Computed values

We ran HSE06 on CIn2Y6(111) (Fm-3m) (t_film = 11.2 Å) and found that its work function φ is 3.7 eV. We ran GGA-PBEsol on a (001)-oriented film of Au3Pd4 (approximately 10 Å thick, {110} in cubic notation) and found that its work function φ is 4.9 eV. When the neutral gold self-interstitial (Au(i)) in AgAuBaGe2 (I-4m2) (simulation box of 25 atoms) is calculated with r2SCAN+SOC, the density of electronic states g(E) within roughly 0.4 eV on either side of the Fermi level is 0.343 states/eV per atom. When Ni2In5Au3Ag2 (Imm2) is calculated with GGA-PBEsol (remark: doubtful: the cell and its end members may not have kept one structure), the enthalpy of mixing ΔH_mix from the P4/mmm end members NiAu4Ag and NiIn4Ag is -70.15 meV per atom. When BaInPd(001) (C2/m) (t_film = 22.8 Å) is calculated with vdW-DF2, the density of electronic states g(E) within roughly 0.2 eV on either side of the Fermi level is 0.691 states/eV per atom. We ran OFR2 on a neutral Ge-on-Cu antisite (next to 12 Cu) in Cu7Ge (Fm-3m) (32-atom cell, Ge-rich) (remark: doubtful: it includes the strain energy of another functional's geometry) and found that its E_form is 0.2 eV. We ran GGA-PBEsol on Al7Zn2(10-10) (P-31m) (t_film = 12.7 Å) and found that its work function φ is 4.2 eV. When a neutral nickel vacancy defect (VNi) (site 3 of 3) in Al2Ni5Zn (Cmmm) (32 atoms per supercell, pure elements as reference) is calculated with HSE06 (remark: doubtful: it includes the strain energy of another functional's geometry), the E_form is 1.5 eV. When a cadmium dopant on a gold site (CdAu) in AuBaGeZn2 (I4mm) (site fraction 1/5) is calculated with BEEF-vdW, the substitutional energy is 0.8 eV. When the (11-20) surface of SrCuAs (P63/mmc) (8.4 Å film) is calculated with r²SCAN, the E_surf is 0.9 J m⁻². When GeTaTe4 (Cmc21) is calculated with HSE06+D3(BJ), the density of electronic states g(E) within roughly 0.4 eV on either side of the Fermi level is 0.329 states/eV per atom. We ran HISS on AgBrH3N(010) (P21/m) (t_film = 5.9 Å) and found that its calculated bandgap energy is 4.3 eV.